DFT results

formula; symmetry; case; functional; remark; result
orthorhombic HgScAu2Si2; Amm2; -; r2SCAN; -; density of states within about 0.4 eV of the Fermi level 0.274 states/eV per atom
hexagonal InAl3Se4; P6_3mc; under an applied pressure of 1.5 GPa; rVV10; -; volume 26 Å³/atom
monoclinic Y6Al2CrN3; C2/m; -; PBEsol; not the ground state; formation energy -0.8 eV/atom
trigonal La3YS6; P3m1; ε_biax = -1% in the (11-20) plane; r²SCAN50; -; computed smallest direct gap 5.495 eV
orthorhombic Na2GeBr2Cl2; Cmmm; uniaxially strained by +3% along [010], zero transverse strain; PBE0; -; computed band gap 4.4 eV
tetragonal ZrTaSi; I4/mmm; shear strain of +4.5% between the [001] and [100] directions; PBEsol; without LO-TO splitting; highest zone-center phonon 357 cm-1
tetragonal Ca5Au2O8; I4/mmm; -; PBEsol; -; electron effective mass 0.52 m_e
monoclinic Rb2TiF4Cl2; C2/m; -; PBEsol; -; bulk modulus 17 GPa